Cs<sub>3</sub>Mn<sub>2</sub>Fe<sub>4</sub>As<sub>6</sub> [Immm] was studied in PBE, where its D<sub>calc</sub> equals 5.35 g cm⁻³, its signed distance to the hull of all other phases (positive above) equals -4 meV/atom, its cohesive energy equals 3.48 eV/atom and its N(E<sub>F</sub>) equals 0.61 per eV per atom.

Within r²SCAN, CaAuAl<sub>3</sub> [I4mm] is found to have a V/N of 20.2 Å³ per atom.

CsAgBr3 [C2221] was studied in r²SCAN, where its D<sub>calc</sub> equals 4.77 g cm⁻³, its signed distance to the hull of all other phases (positive above) equals 16 meV/atom and its cohesive energy equals 2.59 eV/atom.

NaLiSe [Pnma] was studied in r²SCAN, where its net magnetic moment μ equals 0.00 μB/atom.

CoVO<sub>2</sub>(OH)<sub>2</sub> [P2<sub>1</sub>] was studied in r2SCAN+rVV10, where its theoretical bandgap energy equals 0.48 eV.

Within r²SCAN, CsAuF<sub>4</sub> [Pm-3m] is found to have a V/N of 31.4 Å³ per atom.

Ba<sub>2</sub>BiF [R-3m] was studied in r²SCAN, where its V/N equals 34.0 Å³ per atom.

Mn2Os(CN)6 [P-31m] was studied in r²SCAN, where its D<sub>calc</sub> equals 3.56 g cm⁻³, its signed distance to the hull of all other phases (positive above) equals 130 meV/atom and its cohesive energy equals 5.97 eV/atom.

Ta<sub>2</sub>O<sub>3</sub>I<sub>4</sub> [I4<sub>1</sub>] was studied in r²SCAN, where its net magnetic moment μ equals 0.00 μB/atom.

Rb<sub>2</sub>SnH<sub>6</sub> [Fm-3m] was studied in r²SCAN, where its D<sub>calc</sub> equals 3.15 g cm⁻³, its signed distance to the hull of all other phases (positive above) equals 79 meV/atom and its cohesive energy equals 2.15 eV/atom.

Within PBEsol+DMFT at 1200 K with a fixed double counting, MnFe2Co3 [P-3m1] (double counting: fixed, kelvin: 1200) is found to have a smaller of the magnetic-ion shares of the valence and conduction band edge states in DMFT, taken as 0 when no gap exists or a wide band sets it of 0.0 %.

PrNiGe [I4<sub>1</sub>md] was studied in PBE, where its formation energy per atom equals -0.70 eV/atom.

Ca<sub>2</sub>WPN<sub>5</sub> [P4/nmm] was studied in r²SCAN, where its formation energy per atom equals -1.00 eV/atom.

Ga<sub>2</sub>SeS [P6<sub>3</sub>mc] was studied in HSE06, where its theoretical minimum direct band gap equals 2.25 eV.

Within r²SCAN, B2 MnNi [Pm-3m] is found to have a maximum local magnetic moment of 3.78 Bohr magnetons, a J<sub>s</sub> of 2.25 T, a magnitude of the spin polarization at the Fermi level of 40 % and a magnetic energy difference ΔE = E<sub>other</sub> − E<sub>FM</sub> (lowest-energy other order) of 17 meV per magnetic atom.

Within r2SCAN+rVV10, CaY<sub>2</sub>Te<sub>4</sub> [R-3m] is found to have a D<sub>calc</sub> of 5.05 g cm⁻³ and a cohesive energy of 4.69 eV/atom.